r2SCAN+rVV10 run on β-Si3N4(0001) (OH: 6.0 nm⁻², NH: 6.0 nm⁻²), etch step (*N)2(*NH)Si(OH) + HF(g) → (*N)2(*NH)SiF + H2O(g) (HF replacing OH, with a neighbouring group of the surface as the proton's relay), lateral cell size: 1.50 nm² (remark: the saddle covers only a later part of the step; the surface is metastable, as it has a lower form) finished: Si-F distance at the transition state (a bond that the reaction forms) = 1.70 Å, N-H distance at the transition state (a bond that the reaction forms) = 1.03 Å, O-H distance at the transition state (a bond that the reaction forms) = 1.04 Å, scissile F–H bond length in the transition structure = 3.10 Å, scissile N–H bond length in the transition structure = 1.56 Å, scissile Si–O bond length in the transition structure = 2.08 Å
r2SCAN+rVV10 run on Si(111) with a monolayer of H (one on each outermost Si atom), etch step (*Si)SiH3 + HF(g) + H2O(g) → *SiH + H2O(g) + SiH3F(g) (HF breaking the last Si-Si back bond, with H2O as the proton's relay), lateral cell size: 1.15 nm² finished: Si-F distance at the transition state (a bond that the reaction forms) = 1.72 Å, O-H distance at the transition state (a bond that the reaction forms) = 1.05 Å, Si-H distance at the transition state (a bond that the reaction forms) = 3.73 Å, scissile F–H bond length in the transition structure = 1.39 Å, scissile O–H bond length in the transition structure = 1.01 Å, scissile Si–Si bond length in the transition-state geometry = 2.71 Å
r2SCAN+rVV10 run on OH-covered SiO2 (0001) surface (α-quartz model) with 9.7 silanediol-type hydroxyls per nm², counted as OH, etch step (*O)2Si(OH)2 + COF2(g) → (*O)2SiF(OH) + COF(OH)(g) (COF2 replacing OH), in-plane supercell area: 1.44 nm2 finished: interatomic Si-F distance in the activated complex (bond made by the reaction) = 2.02 Å, interatomic O-C distance in the activated complex (bond made by the reaction) = 1.48 Å, r(F-C) at the TS, bond broken = 1.64 Å, r(Si-O) at the TS, bond broken = 1.75 Å, lower bound on ν‡, the imaginary frequency at the saddle point = 233 1/cm